Computed values

- Rb2PbSnGeSe4 [Cm]: r²SCAN CBM effective mass 0.37 m_0
- Tl4C2Se5S [P1]: GGA-PBEsol (remark: doubtful) CBM effective mass 0.60 m_0
- Mg4ZnS3Se2 [Cm]: r²SCAN CBM effective mass 0.24 m_0
- CaMg3Nb2N6 [P1]: optB88-vdW CBM effective mass 0.69 m_0
- Li2MgTiO4 [I-4m2]: r²SCAN (remark: doubtful) CBM effective mass 0.81 m_0
- RbKMg6Cd2P6 [Fmm2]: GGA-PBEsol CBM effective mass 0.39 m_0
- KLi2As [R-3m]: TASK CBM effective mass 0.36 m_0
- ZnCd3Hg2S6 [P1]: GGA-PBEsol CBM effective mass 0.08 m_0
- Ba2Pb2Hf3ZrO12 [P-4m2]: GGA-PBEsol CBM effective mass 0.36 m_0
- GeS2 [P42/nmc]: r²SCAN+D3(BJ) CBM effective mass 0.24 m_0
- Ba5SeS3Te [Imm2]: GGA-PBEsol (remark: doubtful) CBM effective mass 0.43 m_0
- YCuSe2 [P2/m]: r²SCAN CBM effective mass 0.37 m_0
- AuAlS2 [Ibam]: r²SCAN+D3(BJ) CBM effective mass 0.33 m_0
- InS [R-3m], free-standing 2D crystal, 4-layer: r²SCAN+D3(BJ) CBM effective mass 0.21 m_0
- HfTeHI [R3m]: LDA CBM effective mass 0.51 m_0
- NbSe2Cl2 [P-1], free-standing 2D crystal, 2-layer: LDA CBM effective mass 2.21 m_0